DFT results

| formula | space group | system | experiment | functional | remark | result |
|---|---|---|---|---|---|---|
| lutetium aluminum gallium oxide LuAlGa$_2$O$_6$ | Cm | - | - | MACE-MPA-0 (machine-learned potential) | doubtful | shear modulus (VRH average) 72.53 GPa; modulus of elasticity (Hill average) 184.9 GPa; highest phonon frequency at q = 0 for the cell used in the calculation 736.2 cm-1; Poisson's ratio ν$_H$ in the Hill approximation 0.275; longitudinal sound speed in the polycrystalline material 6.145 km/s; polycrystalline shear wave velocity 3.424 km/s |
| intermetallic Zr$_4$Ni$_3$PdSn$_4$ | P$\bar{4}$3m | - | - | PET-OMat-S (machine-learned potential) | - | shear modulus (VRH average) 65.71 GPa; modulus of elasticity (Hill average) 166.9 GPa; highest phonon frequency at q = 0 for the cell used in the calculation 223.0 cm-1; mixing energy relative to ZrNiSn and ZrPdSn in the F$\bar{4}$3m structure 8.527 meV/atom; Poisson's ratio ν$_H$ in the Hill approximation 0.270; longitudinal sound speed in the polycrystalline material 5.171 km/s |
| MgNa$_2$SeS | I2$_1$2$_1$2$_1$ | - | - | PBE0 | doubtful: it includes the strain energy of another functional's geometry | mixing energy relative to Na$_2$MgSe$_2$ and Na$_2$MgS$_2$ in the P$\bar{4}$m2 structure 0.856 meV/atom |
| Li$_2$Sb$_2$Se$_3$S | P1 | - | - | DFT-PBEsol | doubtful: the cell and its end members may not have kept one structure | mixing energy relative to LiSbS$_2$ and LiSbSe$_2$ in the C2/c structure 4.940 meV/atom |
| (11$\bar{2}$0) GaInPSb surface | R3m | 4.3 Å film | - | DFT-PBEsol | - | calculated VBM–CBM gap 1.60 eV |
| hafnium zirconium titanium oxide HfZr$_2$TiO$_8$ | Amm2 | - | - | DFT-PBEsol | doubtful: the cell and its end members may not have kept one structure | mixing energy relative to HfZr$_3$O$_8$ and HfTi$_3$O$_8$ in the Amm2 structure 27.12 meV/atom |
| (100) Ga$_3$As$_2$Sb surface | C2 | 18.5 Å film | - | HSE06@PBE | - | calculated VBM–CBM gap 1.21 eV |
| ordered Zr$_{0.5}$Ti$_{0.5}$O$_2$ | P2/c | - | Zr0.5Ti0.5O2 (Pbcn): refractive index 2.2 (film, at 500 nm) | DFT-PBE | - | average ε$_∞$ 5.436; n$_{avg}$ (long-wavelength limit, mean over directions) 2.331 |